Simulation summary

r²SCAN run on Cs2Cd2SSe2 (space group C2/m), -2% biaxial strain in the (100) plane finished: strain energy Es = 3.583 meV/atom, average in-plane normal stress (+ tensile, − compressive) = -0.852 GPa
PET-OMAD-S+D3(BJ) (machine-learned potential) run on Cd₇MgSSe₇ (space group P3m1), -0.5% biaxial strain parallel to (0001) finished: strain energy Es = 0.339 meV/atom, average in-plane normal stress (+ tensile, − compressive) = -0.411 GPa
r2SCAN+D3(BJ) run on SeS2 (space group C2), +1.5% uniaxial strain along [010], other dimensions held finished: strain energy Es = 0.138 meV/atom, tension-positive uniaxial stress = 0.224 GPa
GGA-PBEsol run on AlScN₂ (space group R3m), -1% biaxial strain parallel to (11-20) finished: strain energy Es = 2.583 meV/atom, average in-plane normal stress (+ tensile, − compressive) = -3.209 GPa
SCAN0 run on SnSi₇ (space group R3), ε_biax = +4.5% in the (0001) plane, all other strains zero finished: strain energy Es = 46.55 meV/atom, average in-plane normal stress (+ tensile, − compressive) = 7.946 GPa
optPBE-vdW run on tetradymite-type Sb₂SeTe₂, shear strain of +2.25% between the [1-100] and [0001] directions finished: strain energy Es = 0.657 meV/atom, shear stress σs = 0.269 GPa
vdW-DF run on Sc₂CS (space group R3m), -1% biaxial strain parallel to (0001) finished: strain energy Es = 2.855 meV/atom, average in-plane normal stress (+ tensile, − compressive) = -2.908 GPa
MACE-MPA-0+D3(BJ) (machine-learned potential) run on Ga₇InSe₆S₂ (space group P3m1), uniaxial strain ε = -2% along [11-20] finished: strain energy Es = 2.429 meV/atom, tension-positive uniaxial stress = -1.634 GPa
GGA-PBEsol run on GaSc₂N₃ (space group I4/mmm), +2% biaxial strain parallel to (001) finished: strain energy Es = 9.028 meV/atom, average in-plane normal stress (+ tensile, − compressive) = 6.696 GPa
DFT-LDA run on zinc blende aluminum monophosphide (space group F-43m), uniaxial strain ε = +1.2% along [111] finished: strain energy Es = 1.348 meV/atom, tension-positive uniaxial stress = 1.800 GPa
optPBE-vdW run on Hg₂AgBSe₄ (space group I-4), -0.8% biaxial strain parallel to (001) finished: strain energy Es = 0.501 meV/atom, average in-plane normal stress (+ tensile, − compressive) = -0.382 GPa
TPSS run on beta-cristobalite SiO2 (space group I-42d), +3% shear strain between [110] and [001] finished: strain energy Es = 1.140 meV/atom, shear stress σs = 0.855 GPa